ordered Mg0.75Zn0.25O [#123] | PET-MAD-S 1.6+D3(BJ) (machine-learned potential) | average volume per atom 9.3 Å³/atom
Cu3Au-type PtCu3 | DFT-PBE | average volume per atom 13.0 Å³/atom